The reaction MoCl5 → MoCl4* + Cl* at a full inhibitor layer of butanethiol (bound by BuSH → C4H9S* + ½ H2; 5.3 per nm²) on W(110), with half a layer of O in threefold hollows (2×1) (1.70 nm² cell) was studied in optB88-vdW//r2SCAN+rVV10 (remark: not checked against measurements; a higher saddle may lie on the way; an inhibitor lifts off the surface, over an unknown barrier; an unconfirmed saddle; includes a rearrangement of the surface; the adsorbed precursor is ionized, so this holds only at about one per cell; the inhibitors move aside, over an unknown barrier), where its activation barrier (from the adsorbed state) equals 2.27 eV.